Computed values

Li2BiNbO6 in P4/m by GGA-PBE (remark: doubtful) → density of electronic states g(E) within roughly 0.2 eV on either side of the Fermi level 0.037 states/eV per atom
ordered AlP₀.₂₅As₀.₅Sb₀.₂₅ in R3m by PBE+D3(BJ) → calculated minimum direct band gap 0.759 eV
ordered Ba₀.₅Sr₀.₅ZrO₃ in P4/mmm by rigid-ion Morse (force field) → Hill shear modulus 101.7 GPa, Young's modulus E in the Hill approximation 257.0 GPa, C11 387.0 GPa, C12 78.61 GPa, C13 77.21 GPa, C33 387.9 GPa
GeBi₄Te₇ in P3̄m1, +2.25% shear, axes [112̄0] and [11̄00] by LDA → conduction-band effective mass 0.11 m₀ [experimental value: GeBi4Te7 (P-3m1): electron mass = 0.27 m_e (conductivity mass, strongly degenerate n-type, reflectivity)]
PtCoGe₂Si₂ in R3̄m, at the lattice parameters of CoNiGe₂Si₂ by RPBE → density of electronic states g(E) within roughly 0.2 eV on either side of the Fermi level 0.212 states/eV per atom
beta-FeB, nonmagnetic calculation by GGA-PBEsol → calculated bandgap 0.00 eV [experimental value: FeB (Pnma): band gap = 0 eV (a metal, no gap)]
Zn3Cr4O6F6 in I-43m by PBE+U → magnetization M 0.63 μB per atom
ZrNb₃N₄ in Pm3̄m by r²SCAN (remark: doubtful) → density of electronic states g(E) within roughly 0.2 eV on either side of the Fermi level 0.487 states/eV per atom
ReWPb₂O₆ in Fm3̄m by GGA-PBEsol → calculated bandgap 0.00 eV
ordered Ta₁.₅Nb₁.₅Pb in R32 by GGA-PBEsol → volume per atom 18.7 Å³ per atom
B2 AlCo, -0.5% isotropic strain within the (110) plane by PET-MAD-S 1.6 (machine-learned potential) → lowest zone-center optical phonon frequency (negative if imaginary) 355.1 cm^-1
TiSi2O6 in C2, +0.75% biaxial strain in the (001) plane by GGA-PBE (remark: doubtful) → conduction-band effective mass 4.67 m₀
YInSc₃N₅ in R3m by GGA-PBE → conduction-band effective mass 0.36 m₀
ordered Hg₀.₅Zn₀.₅S in P3m1 by LDA → calculated minimum direct band gap 0.506 eV
cubic diamond (C) by GGA-PBE → calculated bandgap 4.12 eV [experimental value: band gap = 5.4 eV (diamond, 298 K)]
In7P3Sb4 in Imm2, +0.5% uniaxial strain along [100] by GGA-PBE → unit-cell parameter a 4.513 Å, b-axis length 4.489 Å, c-axis lattice parameter 44.20 Å, calculated density 5.131 g/cm3, average nearest-neighbour interatomic distance 2.725 Å, shortest In–neighbor distance in the first coordination shell 2.639 Å
Ta₂HfZnO₈ in P2 by GGA-PBE → volume per atom 11.9 Å³ per atom
BeCd4Zn3Te8 in Pm, +2% biaxial strain in the (100) plane, other dimensions held by LDA → hole eff. mass (directional harmonic avg.) 0.211 m₀, mean in-plane normal stress in the tension-positive convention 2.124 GPa
LiAsBr₄ in R3̄m by vdW-DF-C09 → formation enthalpy -0.95 eV per atom
ordered TiTa₁.₅Nb₀.₅N₃ in P6̄m2, at the lattice parameters of Hf₂Ta₃NbN₆ by GGA-PBEsol → average nearest-neighbour interatomic distance 2.200 Å, mean distance d_avg of the 6 nearest atoms from the Ti site 2.196 Å
In2GaAlN4 in Pc, +0.8% biaxial strain in the (001) plane by GGA-PBEsol → energy difference ΔE with respect to the unstrained lattice 1.579 meV per atom, mean in-plane normal stress in the tension-positive convention 2.797 GPa
2H-GaAs by GGA-PBEsol → bulk elastic modulus 66 GPa [experimental value: GaAs (F-43m): bulk modulus = 76 GPa (polycrystal, 298 K)]
Cs3RbCl4 in Cmmm, -1% uniaxial strain along [010] by PET-OMat-S (machine-learned potential) → volume per atom 35.8 Å³ per atom
SrCaCu2Se4 in P4/mmm by SevenNet-l3i5 (machine-learned potential) → lowest zone-center optical phonon frequency (negative if imaginary) 46.51 cm^-1